Formula & Space group & Theory & Occupied Co d-band center [eV] \\
\hline
CoAsTe & Pmn21 & r2SCAN+rVV10 & -2.27 \\